Computed values

When HfTi2N3 in C2/m (+1% biaxial strain in the (010) plane) is calculated with DFT (r2SCAN), the longest Ti–X distance (X = first-shell neighbor) is 2.314 Å and the out-of-plane strain normal to (010) is -0.432 %.

We ran DFT (r2SCAN) on Ti<sub>4</sub>CN<sub>3</sub> in Cmmm (-1.6% uniaxial strain along [010]) and found that its longest Ti–X distance (X = first-shell neighbor) is 2.152 Å and its average Poisson strain is 0.332 %.

We ran DFT (r2SCAN) on TiNbMoCu in Pmmm and found that its longest Ti–X distance (X = first-shell neighbor) is 3.234 Å.

When Ti<sub>5</sub>In<sub>2</sub> in C2/m (-1% uniaxial strain along [001]) is calculated with DFT (r2SCAN), the longest Ti–X distance (X = first-shell neighbor) is 3.213 Å and the average Poisson strain is 0.360 %.

When TiAl<sub>2</sub> in Pmmn (+0.75% biaxial strain in the (001) plane) is calculated with DFT (r2SCAN), the longest Ti–X distance (X = first-shell neighbor) is 3.107 Å and the out-of-plane strain normal to (001) is -0.401 %.

When TiRh<sub>2</sub>Al<sub>5</sub> in Cm (+1.6% uniaxial strain along [001]) is calculated with DFT (r2SCAN), the longest Ti–X distance (X = first-shell neighbor) is 3.377 Å and the average Poisson strain is -0.538 %.

When Ti<sub>5</sub>C<sub>2</sub>N<sub>3</sub> in Immm is calculated with DFT (r2SCAN), the longest Ti–X distance (X = first-shell neighbor) is 2.166 Å.

We ran DFT (PBEsol) on Hf2ZrTiO8 in Pm (+1% uniaxial strain along [001]) and found that its longest Ti–X distance (X = first-shell neighbor) is 2.009 Å and its average Poisson strain is -0.419 %.